Computed values

Sr₂AuSb (#225)
functional: DFT (r2SCAN)
calculated minimum direct energy gap: 1.050 eV

HfZrPtS₆ (#156), (0001) biaxial strain, ε = +2.25%
functional: GLLB-SC
calculated minimum direct energy gap: 1.944 eV

anti-Ruddlesden–Popper Ca₄As₂O (#139)
functional: DFT (LDA)
calculated minimum direct energy gap: 1.267 eV

TlNa2CuO2 (I4mm)
functional: hybrid DFT (HSE06)
calculated minimum direct energy gap: 0.764 eV

MgCu₂SnTe₄ (#121)
functional: hybrid DFT (HSE06)
calculated minimum direct energy gap: 0.914 eV

ordered Mg₀.₇₅Cd₀.₂₅S (#166)
functional: hybrid DFT (HSE06)
calculated minimum direct energy gap: 3.283 eV

MgGa₂GeN₄ (#82)
functional: hybrid DFT (HSE06)
calculated minimum direct energy gap: 3.304 eV

Cd₂GaBiO₆ (#146), fixed Cd₂AlBiO₆ cell
functional: hybrid DFT (HSE06)
calculated minimum direct energy gap: 1.837 eV

zircon-type lutetium orthophosphate
functional: HSE03
calculated minimum direct energy gap: 7.736 eV
measured: band gap 8.3 eV

ordered Ge₀.₂₅Si₀.₇₅ (#156), at 2 gigapascals
functional: DFT (LDA)
calculated minimum direct energy gap: 0.647 eV

In₄PAsSb₂ (#25)
functional: hybrid DFT (HSE06)
calculated minimum direct energy gap: 0.356 eV

γ′-gallium(II) selenide
functional: r2SCAN0
calculated minimum direct energy gap: 2.631 eV
measured: GaSe (phase not stated): smallest direct gap 2.02 eV (single crystal, 298 K)

Ca₂NI (#194), at 1.5 gigapascals
functional: HISS
calculated minimum direct energy gap: 4.052 eV

YTlSe₃ (#160)
functional: r2SCAN+D3(BJ)
calculated minimum direct energy gap: 0.661 eV

K₂ScF₅ (#123)
functional: DFT (PBEsol)
calculated minimum direct energy gap: 6.445 eV

Sr₅OSe₄ (#139), at 1 gigapascals
functional: hybrid DFT (HSE06)
calculated minimum direct energy gap: 2.754 eV